Computed values

crystal, space group, system, theory, remark, isotropic ⁹¹Zr hyperfine coupling a [MHz]
HfZrO4, Pc, "La on Zr's site next to Ti on Hf's site, polar orthorhombic phase, Hf and Zr in alternate (001) planes, charge 0, spin 1/2, about C1 symmetry, nucleus: Zr with 7 O at 2.03 to 2.29 Å, 2.17 Å from the atom with the most spin", DD-PBE0 on HSE06 geometries, "a lower, rearranged state exists; the isotropic part is numerically unsure by about 3 MHz; the isotropic part lacks core polarization", 12.3